loss of one H atom from adsorbed CH3CH2OH to the Ru(0001) surface, leaving CH3CHOH* and H*, at a CH2CHCHCH2 precoverage of 2.0 per nm², 1.02 nm² cell
functional: rev-vdW-DF2
remark: this method missed its lab check on clean surfaces' barriers
activation barrier from the adsorbed reactant: 0.74 eV
reverse activation barrier from the separately adsorbed products: 0.94 eV

reaction Rh(EtCp)(chd)* → Rh(chd)* + (EtCp)* on Rh(111) precovered with 10.2 H per nm², 1.57 nm² cell, chd: 1,3-cyclohexadiene
functional: r²SCAN+rVV10//rev-vdW-DF2
remark: the same calculation in rev-vdW-DF2 missed its lab check on clean surfaces' barriers; DFT didn't follow the whole path; the saddle is mainly another motion than the bond's breaking; the slab's lower magnetic state isn't used
activation barrier from the adsorbed reactant: 0.42 eV

the reaction cyclo[C(O)CCH2CHCCCH2CH2]* → cyclo[CCCH2CH2CCCH2CH]* + O* on Ir(100)
functional: optB88-vdW//rev-vdW-DF2
remark: the same calculation in rev-vdW-DF2 missed its lab check
activation barrier from the adsorbed reactant: 1.36 eV

the reaction RuCp2* → Ru(Cp)* + (Cp)* on Al/Ru-terminated RuAl(110)
functional: rev-vdW-DF2
remark: this method missed its lab check; the path may rise further; only an estimate, as no saddle converged
activation barrier from the adsorbed reactant: 1.82 eV
energy of the transition state relative to the gas-phase reactant: 0.96 eV